Computed values

At the DFT (r2SCAN) level, TaTiP2 in Pc shows an average nearest-neighbor distance around Ti (CN = 6) of 2.529 Å and an average nearest-neighbor distance around Ta (CN = 6) of 2.525 Å.
At the DFT (r2SCAN) level, Mg4ZrTiO8 in P-1 shows an average nearest-neighbor distance around Ti (CN = 6) of 2.004 Å.
According to DFT-PBEsol, TiWMo4Cr2C8 in Fmm2 has an average nearest-neighbor distance around Ti (CN = 6) of 2.209 Å.
According to DFT-PBEsol, Rb4TiVF10 in C2/m has an average nearest-neighbor distance around Ti (CN = 6) of 1.940 Å and an average nearest-neighbor distance around V (CN = 6) of 1.979 Å.